Calculated properties

When cesium arsenide (Cs3As) in Fm-3m, #225 is calculated with mBJ, the hole mass (harmonic mean over directions) is 1.024 m_e.